{"formula": "SrTiO3(001) (tetragonal phase, TiO2 termination, no adsorbates)", "case": "etch step ClF3(g) → Cl (on 2 O) + 3 F (each on 1 Ti) (ClF3 breaking its Cl-F bond), 1.21 nm² cell", "xc": "HSE06-D3(BJ)//r2SCAN+rVV10", "remark": "not checked against measurements; a lower path may exist", "activation barrier (from the adsorbed state) [eV]": 0.00, "transition-state energy (relative to the separated reactants) [eV]": -2.10, "reverse barrier [eV]": 3.60}
{"formula": "baddeleyite-type HfO2", "case": "nearest-neighbor Si_Hf–Sc_Hf pair, charge 0, spin 1/2, about C1 symmetry, nucleus: Hf with 7 O at 2.05 to 2.24 Å, 3.1 Å from the atom with the most spin", "xc": "DD-PBE0 on HSE06 geometries", "remark": "a lower, rearranged state exists; the isotropic part lacks core polarization", "isotropic ¹⁷⁷Hf hyperfine coupling a [MHz]": -8.64, "axial ¹⁷⁷Hf hyperfine coupling b (A∥ = a + 2b) [MHz]": -0.42}
{"formula": "In_Hf point defect close to the interface of amorphous HfO2 on amorphous InGa3Zn2O8", "case": "1.8 Å into the amorphous HfO2 from interface 1, at a site bonded to 6 O", "xc": "r²SCAN", "remark": "one site in one model; a metastable level in HSE06; the same calculation in HSE06 missed its lab check", "transition level above valence band of amorphous InGa3Zn2O8 (0/-1) [eV]": 0.56}
{"formula": "gaseous IrCp(C2Me2)(CO)", "case": "name: (2-butyne)(carbonyl)(cyclopentadienyl)iridium", "xc": "binary-encounter-Bethe (BEB) theory on G0W0 levels//ωB97X-D3(BJ)", "remark": "not checked against measurements", "total electron-impact ionization cross section at 8 eV [Å²]": 0.233, "total electron-impact ionization cross section at 10 eV [Å²]": 1.62, "total electron-impact ionization cross section at 12 eV [Å²]": 3.61, "total electron-impact ionization cross section at 15 eV [Å²]": 7.04, "total electron-impact ionization cross section at 20 eV [Å²]": 14.2, "total electron-impact ionization cross section at 30 eV [Å²]": 24.3}
{"formula": "c-BN", "case": "nearest-neighbor Mg_B–C_B pair, charge -2, atom: C with 3 N at 1.41 to 1.53 Å and 1 B at 1.59 Å, part of the defect", "xc": "r²SCAN", "Bader charge of C (ground state) [e]": 0.51}
{"formula": "O vacancy with 2 N in place of 2 O beside it near the interface of Al2SiO5 on GaN(0001)", "case": "0.8 Å into the amorphous Al2SiO5 from interface 1, the Ga face, (0001), of GaN against Al2SiO5", "xc": "HSE06", "remark": "one site in one model; involves a charge at which two N have bonded as N2 or its anion; the defect moves or rebonds away from this site; includes a wider rearrangement of the stack; an unsure charge correction; its depth differs with its charge; this method missed its lab check", "transition level above valence band of GaN (+3/0) [eV]": 1.69}
{"formula": "slab model of the antipolar orthorhombic Pbca ZrO2 (011) surface (free-standing, 8 cation layers)", "case": "indexed on a 10.1 × 5.3 × 5.1 Å cell, with 6 H2O taken up on each face per 74 Å² cell", "xc": "r2SCAN+rVV10", "remark": "not checked against measurements", "change from the bulk in the spacing between cation layers 1 and 2 (counted from the surface, mean of both faces) [%]": -4.1, "change from the bulk in the spacing between cation layers 3 and 4 (counted from the surface, mean of both faces) [%]": -0.8, "change from the bulk in the spacing between cation layers 4 and 5 (counted from the surface, mean of both faces) [%]": 0.7}
{"formula": "amorphous oxide with a metal composition of In:Ga:Zn = 3:2:1", "case": "O atom (bonded to 4 In at 2.10 to 2.33 Å), defect-free, quenched sample 6", "xc": "r2SCAN with semicore states", "remark": "such values missed their lab check; a learned potential made the glass; the sign means little, as η is near 1", "quadrupole coupling C_Q of ¹⁷O [MHz]": -2.01}